Computed values

crystal, space group, case, theory, theoretical band gap [eV]
Ti4C2SbP, P-6m2, "(11-20) surface, 6.3 Å film", DFT-HSE06, 0.00
Ag2PdO2, C2/m, -, DFT-HSE06, 1.49
In6GaSn2 (100) surface, C2/m, 12.4 Å film, DFT-PBEsol, 0.00
ZrPd4Al3 (10-10) surface, R-3m, 5.0 Å film, DFT-HSE06, 0.00